First-principles data

r²SCAN run on Ti6GaSn (space group Pmm2) finished: mass per unit volume = 5.775 g/cc, average nearest-neighbor distance = 2.768 angstrom, lattice constant a = 4.696 angstrom, length of lattice vector b = 5.596 angstrom, cell parameter along the c axis = 5.204 angstrom, avg. NN distance at the Ga site (12 neighbors) = 2.878 angstrom